Relaxed structures from a DFT study of Os on Si's site in SiC (P63mc); 4H polytype, on the quasi-cubic site of Si

They can include metastable forms, forms that only their symmetry keeps from distorting, and reference structures, such as a clean host or a free molecule. Many lattices were held, and may come from another functional. Learned potentials proposed many of the starting structures, and made any amorphous part.

A supercell with the defect (80 C, 1 Os and 79 Si atoms, charge +2, net moment 2 μB), relaxed in HSE06:
160
Lattice="-6.1558 10.6622 0 7.6948 -2.6655 -10.0772 -12.3116 -5.3311 0" pbc="T T T"
Si -4.612 -7.995 -10.075
Si -0.06 -5.357 -10.059
Si -1.547 -2.665 -10.075
Si 1.535 -2.604 -10.057
Si 4.625 -2.604 -10.059
Si -9.224 -0.006 -10.076
Si -3.08 -0.01 -10.075
Si 0.008 0.003 -10.073
Si 3.082 0.016 -10.076
Si -4.669 2.626 -10.059
Si -1.488 2.63 -10.058
Si 1.555 2.66 -10.075
Si 0.058 5.306 -10.059
C -6.155 -5.329 -8.188
C -3.081 -5.331 -8.188
C -7.694 -2.665 -8.188
C -4.616 -2.665 -8.188
C -1.539 -2.665 -8.188
C 1.536 -2.658 -8.183
C 4.621 -2.658 -8.185
C -9.231 0 -8.188
C -6.156 -0.002 -8.188
C -3.077 0 -8.188
C 0 0.001 -8.188
C 3.079 0.002 -8.187
C -10.773 2.666 -8.188
C -7.697 2.665 -8.187
C -4.621 2.659 -8.185
C -1.535 2.66 -8.184
C 1.541 2.666 -8.187
C -6.165 5.332 -8.185
C -3.078 5.332 -8.176
C 0.008 5.332 -8.185
Si -4.619 -6.219 -7.558
Si -6.156 -3.551 -7.56
Si -3.081 -3.554 -7.56
Si -0.008 -3.55 -7.553
Si -7.695 -0.891 -7.558
Si -4.619 -0.891 -7.56
Si -1.54 -0.889 -7.557
Si 4.619 -0.873 -7.552
Si -9.236 1.775 -7.555
Si -6.169 1.767 -7.552
Si -3.079 1.768 -7.553
Si 3.081 1.779 -7.556
Si -7.71 4.437 -7.552
Si 0.008 7.113 -7.551
Si 1.538 -0.874 -7.549
Si 0.011 1.77 -7.549
Si -4.664 4.416 -7.538
Si -1.493 4.417 -7.539
Si 1.554 4.438 -7.549
Si -3.078 7.162 -7.539
C -7.698 -6.22 -5.661
C -9.236 -3.555 -5.662
C -6.158 -3.555 -5.662
C -3.078 -3.555 -5.662
C -10.773 -0.889 -5.66
C -7.696 -0.889 -5.662
C -4.618 -0.888 -5.662
C -1.539 -0.888 -5.663
C 1.538 -0.888 -5.66
C -12.313 1.777 -5.662
C -9.235 1.776 -5.662
C -6.158 1.778 -5.662
C -3.079 1.778 -5.663
C 0 1.777 -5.66
C -10.774 4.442 -5.663
C -7.695 4.441 -5.662
C -4.617 4.443 -5.663
C -1.54 4.443 -5.662
C -6.155 7.107 -5.663
C -3.078 7.107 -5.662
Si -4.618 -2.665 -5.059
Si -3.077 0.002 -5.05
Si -6.158 -5.333 -5.049
Si -10.772 -2.665 -5.037
Si -7.699 -2.665 -5.05
Si -1.537 -2.664 -5.05
Si -12.306 0.003 -5.035
Si -9.234 0.001 -5.039
Si -6.159 0.002 -5.05
Si 0 0.001 -5.038
Si 3.077 0.002 -5.037
Si -13.845 2.668 -5.036
Si -10.771 2.666 -5.04
Si -7.697 2.665 -5.04
Si -4.617 2.661 -5.038
Si -1.538 2.661 -5.036
Si -9.233 5.329 -5.05
Si -6.16 5.334 -5.038
Si -3.077 5.332 -5.036
Si -4.62 8.001 -5.036
C -7.702 -2.669 -3.151
C -6.157 0.007 -3.152
C -3.077 0.007 -3.153
C -13.852 2.663 -3.15
C -7.694 2.665 -3.15
C -4.616 2.667 -3.151
C -1.539 2.667 -3.151
C -12.317 5.325 -3.151
C -9.228 5.326 -3.152
C -6.154 5.33 -3.152
C -3.078 5.33 -3.152
C -7.687 7.993 -3.152
C -4.615 7.995 -3.151
C -9.235 -5.332 -3.149
C -10.774 -2.667 -3.149
C -4.617 -2.666 -3.141
C -12.312 -0.001 -3.15
C -9.234 -0.001 -3.148
C 0.001 -0.001 -3.148
C -10.773 2.664 -3.149
Si -6.174 -1.766 -2.579
Si -3.059 -1.766 -2.578
Si -10.772 6.197 -2.578
Si -10.772 -4.441 -2.521
Si -7.701 -4.446 -2.526
Si -12.311 -1.776 -2.521
Si -9.241 -1.775 -2.525
Si -13.849 0.887 -2.521
Si -10.774 0.887 -2.521
Si -7.7 0.892 -2.527
Si -4.616 0.895 -2.527
Si -1.531 0.894 -2.525
Si -12.312 3.545 -2.525
Si -9.233 3.546 -2.527
Si -15.388 3.553 -2.521
Si -6.155 3.554 -2.523
Si -3.075 3.556 -2.521
Si -7.688 6.216 -2.527
Si -4.613 6.219 -2.521
Si -6.146 8.888 -2.525
C -10.773 -4.442 -0.624
C -12.31 -1.776 -0.625
C -9.241 -1.774 -0.626
C -6.208 -1.743 -0.64
C -13.848 0.887 -0.625
C -10.773 0.887 -0.624
C -7.702 0.892 -0.628
C -4.615 0.897 -0.626
C -1.531 0.894 -0.626
C -12.312 3.545 -0.627
C -9.234 3.544 -0.628
C -15.387 3.552 -0.625
C -6.155 3.554 -0.625
C -3.074 3.557 -0.625
C -13.855 6.215 -0.625
C -10.769 6.155 -0.64
C -7.686 6.215 -0.626
C -4.612 6.219 -0.625
C -9.181 8.915 -0.639
C -6.146 8.888 -0.626
Si -13.849 -2.656 0.001
Si -10.784 -2.669 0
Si -15.386 0 -0.001
Si -12.313 -0.001 -0.001
Si -13.859 2.655 0.001
Si -15.404 5.321 0.001
Os -10.773 7.994 -0.039
